Simulation summary

AsGa3N2 (I-4m2, No. 119), (100) slab, 3.5 Å film | PET-OMat-S (machine-learned potential) | surface energy: 0.37 J/m^2
CoCu (P-6m2, No. 187), (11-20) slab, 6.2 Å film | DFT-PBEsol (remark: doubtful: it includes the strain energy of another functional's geometry) | surface energy: 2.67 J/m^2